Q: What does MS-PBEl give for Pt2Sb3Sn (Pm)?
A: The heat of formation is -0.54 eV atom⁻¹.

Task: estimate the optB88-vdW result for BaGe3Sr (Cmcm) (remark: doubtful: it includes the strain energy of another functional's geometry).
Answer: heat of formation -0.67 eV atom⁻¹

Q: What does DFT (PBEsol) give for Cr3Mo3P4Zr (P-6m2)?
A: The heat of formation is -0.60 eV atom⁻¹.

Q: What does DFT-LDA give for SSe2TeTiZr (P2/m) (remark: doubtful: it includes the strain energy of another functional's geometry)?
A: The heat of formation is -1.18 eV atom⁻¹.